DFT results

* AgZnPS4 (Pna2_1, No. 33), Al-on-Zn substitution: DD-RSH-CAM (remark: further charges may be stable) transition level above valence band (+1/-1) 2.98 eV, transition level below conduction band (+1/-1) 0.94 eV, transition level above valence band (-1/-3) 3.70 eV, transition level below conduction band (-1/-3) 0.22 eV
* Ba3ZnTiWO9 (P6_3mc, No. 186), (11-20) facet, top layer 2 O, then O, from the bulk band edges: r2SCAN ionization energy 6.2 eV